Calculated properties

thermal atomic layer deposition of RuAl on Al-terminated RuAl(100) using RuCl₄ followed by Al(CH₃CH(CH₂)CH₃)3, doses: 10 Pa for 2 s then 100 Pa for 10 s, with 5 s purges by a mean-field microkinetic model on RPBE//rev-vdW-DF2 (worse than guessing on published processes) (remark: this model missed its lab check; growth from the precursor alone may be false; unlimited, CVD-like growth from an endless supply of gas, off the film's composition) -> net Al GPC at 200 °C 0.00 atoms/nm², net Ru GPC at 200 °C 0.31 atoms/nm²
NiAl grown by thermal ALD on Al-terminated NiAl(100) with the pulse sequence Ni(CH2CHCH2)Cp → AlCl₃ → H₂, doses: 10 Pa for 2 s then 100 Pa for 10 s then 100 Pa for 10 s, with 5 s purges by a mean-field microkinetic model on r²SCAN+rVV10//rev-vdW-DF2 (worse than guessing on published processes) (remark: this model missed its lab check; growth from the precursor alone may be false; the precursor already loosens a ligand as it lands; the model has no sink for the precursor's carbon, so any that stays limits growth; no growth of NiAl, with solid C favoured; that may be false, as this functional puts deposition too far uphill) -> net Al GPC at 200 °C 0.0077 atoms/nm², net Ni GPC at 200 °C 0.0074 atoms/nm²
thermal ALD of ZrAl3 on Al-terminated D023-ZrAl3(110) from ZrCl4, then AlH3(N(CH3)3), doses: 10 Pa for 2 s then 100 Pa for 10 s, with 5 s purges by a mean-field microkinetic model on rev-vdW-DF2 (worse than guessing on published processes) (remark: this model missed its lab check; some by-products' volatility is assumed; the cycles deposit an excess of the co-reactant's metal; the co-reactant alone keeps depositing its own metal) -> net Al GPC at 100 °C 14000 atoms/nm², net Zr GPC at 100 °C 0.00 atoms/nm²
thermal ALD of CuAl on Al/Cu-terminated η2-CuAl(001) (axes b < c < a) from Cu(dmap)2, then Al(CH3)2Cl, then H2, doses: 10 Pa for 2 s then 100 Pa for 10 s then 100 Pa for 10 s, with 5 s purges, dmap: 1-dimethylamino-2-propoxide by a mean-field microkinetic model on RPBE//rev-vdW-DF2 (worse than guessing on published processes) (remark: this model missed its lab check; growth from the precursor alone may be false; the precursor already loosens a ligand as it lands; the model has no sink for the precursor's carbon, so any that stays limits growth; saturation is unsure, as dense layers rebuild the surface; no growth of CuAl; that may be false, as this functional puts deposition too far uphill) -> net Al GPC at 100 °C -0.022 atoms/nm², net Cu GPC at 100 °C -0.021 atoms/nm²
thermal ALD of CuAl2 on Al/Cu-terminated θ-CuAl2(101) from Cu(dmap)2, then Al(CH3)3, then H2, doses: 10 Pa for 2 s then 100 Pa for 10 s then 100 Pa for 10 s, with 5 s purges, dmap: 1-dimethylamino-2-propoxide by a mean-field microkinetic model on optB88-vdW//rev-vdW-DF2 (worse than guessing on published processes) (remark: this model missed its lab check; the precursor already loosens a ligand as it lands; the model has no sink for the precursor's carbon, so any that stays limits growth; saturation is unsure, as dense layers rebuild the surface; growth, with solid Al2O3 favoured; the co-reactant alone keeps depositing its own metal) -> net Al GPC at 400 °C 2.8 atoms/nm², net Cu GPC at 400 °C 1.0 atoms/nm²
thermal ALD of Ni2Al3 on Al-terminated Ni2Al3(10-11) from NiCp(NO), then AlCl3, then H2, doses: 10 Pa for 2 s then 100 Pa for 10 s then 100 Pa for 10 s, with 5 s purges by a mean-field microkinetic model on rev-vdW-DF2 (worse than guessing on published processes) (remark: this model missed its lab check; growth from the precursor alone may be false; the model has no sink for the precursor's carbon, so any that stays limits growth; saturation is unsure, as dense layers rebuild the surface; no growth of Ni2Al3, with solid AlN favoured; that may be false, as this functional puts deposition too far uphill) -> net Al GPC at 100 °C 0.00 atoms/nm², net Ni GPC at 100 °C 0.00 atoms/nm², net Al GPC at 200 °C 0.00 atoms/nm², net Ni GPC at 200 °C 0.00 atoms/nm²